Simulation summary

a free-standing (-111) film of 6 cation layers cut from monoclinic (P21/c) ZrO2, bare, doped with 1 Ta for Zr and 1 N for O per 44 Å² cell, dopants in the outermost cation layer by r²SCAN+rVV10 (remark: not checked against measurements) → shortest tantalum–nitrogen distance 1.91 Å, change in bond vectors far from the dopant atoms (mean) 0.01 Å
isolated slab with 6 metal-atom layers built from bulk ferroelectric Pca21 HfO2 in the (100) orientation, polar axis c, 1×2 cell, bare, 1 Ta for Hf and 1 N for O per 51 Å² cell, dopants in the second cation layer by r²SCAN+rVV10 (remark: not checked against measurements; the doped film is only metastable) → shortest tantalum–nitrogen distance 1.95 Å, change in bond vectors far from the dopant atoms (mean) 0.01 Å